First-principles data

Crystal & Space group & System & Functional & Remark & Substitution energy [eV] \\
\hline
Na3As-type trisodium phosphide & - & silicon atom occupying a phosphorus lattice site, 1 out of 6 & GGA-PBE & doubtful: it includes the strain energy of another functional's geometry & 2.3 \\
aluminium tantalate (AlTaO4) & Cmmm, #65 & tungsten atom occupying a tantalum lattice site, 1 out of 4 & AM05 & doubtful: it includes the strain energy of another functional's geometry & 2.9 \\